{"compound": "cubic N3OTi3", "space_group": "I-43m", "method": "DFT-r2SCAN", "magnetic moment per atom [Bohr magnetons per atom]": 0.00}
{"compound": "rhombohedral CoLaSi2", "space_group": "R-3m", "method": "DFT-r2SCAN", "magnetic moment per atom [Bohr magnetons per atom]": 0.00}
{"compound": "tetragonal BeCu3Te4", "space_group": "I-42m", "method": "r²SCAN+rVV10", "magnetic moment per atom [Bohr magnetons per atom]": 0.00}
{"compound": "orthorhombic Mo2N4Zr", "space_group": "Pbcm", "method": "DFT-r2SCAN", "magnetic moment per atom [Bohr magnetons per atom]": 0.00}
{"compound": "cubic chromium nitride", "space_group": "Pm-3m", "method": "DFT-r2SCAN", "magnetic moment per atom [Bohr magnetons per atom]": 0.12}
{"compound": "monoclinic Cu2Hf2O5", "space_group": "P2_1/c", "method": "DFT-r2SCAN", "magnetic moment per atom [Bohr magnetons per atom]": 0.00}
{"compound": "tetragonal SnTi2Zn3", "space_group": "I4/mmm", "method": "DFT-r2SCAN", "magnetic moment per atom [Bohr magnetons per atom]": 0.00}
{"compound": "tetragonal Ba3Ni2O6", "space_group": "I4/mmm", "method": "DFT-r2SCAN", "remark": "the magnetic order is undecided", "magnetic moment per atom [Bohr magnetons per atom]": 0.00}
{"compound": "monoclinic BaF7LaMn", "space_group": "P2_1/c", "method": "r²SCAN+U", "remark": "the magnetic order is undecided", "magnetic moment per atom [Bohr magnetons per atom]": 0.50}
{"compound": "tetragonal BaHfO4", "space_group": "P4_2/mmc", "method": "r²SCAN+U", "magnetic moment per atom [Bohr magnetons per atom]": 0.00}
{"compound": "monoclinic Li8Mn3O15Sn4", "space_group": "Cm", "method": "r²SCAN+U", "magnetic moment per atom [Bohr magnetons per atom]": 0.00}
{"compound": "tetragonal Ga4GeSb2Se", "space_group": "I-42m", "method": "r²SCAN+rVV10", "magnetic moment per atom [Bohr magnetons per atom]": 0.00}
{"compound": "monoclinic In2O8RuSb", "space_group": "P2/c", "method": "DFT-r2SCAN", "magnetic moment per atom [Bohr magnetons per atom]": 0.00}
{"compound": "Ruddlesden–Popper Sr3Ti2O7", "space_group": "I4/mmm", "method": "r²SCANh", "magnetic moment per atom [Bohr magnetons per atom]": 0.00}
{"compound": "monoclinic Bi2CaSe3Te", "space_group": "Pm", "method": "DFT-r2SCAN", "magnetic moment per atom [Bohr magnetons per atom]": 0.00}
{"compound": "orthorhombic FeHfZn2", "space_group": "Pnma", "method": "DFT-r2SCAN", "remark": "the magnetic order is undecided", "magnetic moment per atom [Bohr magnetons per atom]": 0.00}
{"compound": "tetragonal CMn6N2", "space_group": "I4_1/amd", "method": "r²SCAN+rVV10", "magnetic moment per atom [Bohr magnetons per atom]": 0.00}
{"compound": "fcc Fe", "space_group": "Fm-3m", "method": "DFT-r2SCAN", "magnetic moment per atom [Bohr magnetons per atom]": 2.81, "experiment": "Fe (fcc, Fm-3m): saturation moment per atom 2.5 μB (film, metastable fcc, epitaxial, high-spin, lattice constant 3.65 A)"}
{"compound": "monoclinic CaF2OPt", "space_group": "P2_1/c", "method": "DFT-r2SCAN", "magnetic moment per atom [Bohr magnetons per atom]": 0.00}
{"compound": "triclinic Al3Sb3Si4", "space_group": "P1", "method": "r²SCAN+rVV10", "magnetic moment per atom [Bohr magnetons per atom]": 0.00}
{"compound": "orthorhombic Mn3MoNbP5", "space_group": "Pnnm", "method": "r²SCAN+rVV10", "magnetic moment per atom [Bohr magnetons per atom]": 0.00}
{"compound": "monoclinic In2N6W3", "space_group": "Cm", "method": "DFT-r2SCAN", "magnetic moment per atom [Bohr magnetons per atom]": 0.00}
{"compound": "Ni3TiO5", "space_group": "Cm", "method": "r²SCAN+U", "magnetic moment per atom [Bohr magnetons per atom]": 0.00}
{"compound": "hexagonal ordered Zr0.5Ti0.5As", "space_group": "P6_3mc", "method": "DFT-r2SCAN", "magnetic moment per atom [Bohr magnetons per atom]": 0.00}
{"compound": "trigonal boron oxide", "space_group": "P3_2", "method": "r²SCANh", "magnetic moment per atom [Bohr magnetons per atom]": 0.00}
{"compound": "monoclinic BaF6MgV", "space_group": "P2/m", "method": "r²SCAN+U", "magnetic moment per atom [Bohr magnetons per atom]": 0.00}
{"compound": "triclinic Bi5Ge2", "space_group": "P1", "method": "r²SCAN+rVV10", "magnetic moment per atom [Bohr magnetons per atom]": 0.00}
{"compound": "rhombohedral Ca2IN", "space_group": "R-3m", "method": "r²SCAN+rVV10", "magnetic moment per atom [Bohr magnetons per atom]": 0.00}
{"compound": "orthorhombic AlAsO6Zn2", "space_group": "Pmn2_1", "method": "r²SCAN+rVV10", "magnetic moment per atom [Bohr magnetons per atom]": 0.00}
{"compound": "orthorhombic Cd3SeTe2", "space_group": "Imm2", "method": "r²SCAN+rVV10", "magnetic moment per atom [Bohr magnetons per atom]": 0.00}
{"compound": "orthorhombic B4V3", "space_group": "Immm", "method": "DFT-r2SCAN", "magnetic moment per atom [Bohr magnetons per atom]": 0.00}
{"compound": "tetragonal BaCl4Li2", "space_group": "I422", "method": "r²SCAN0", "magnetic moment per atom [Bohr magnetons per atom]": 0.00}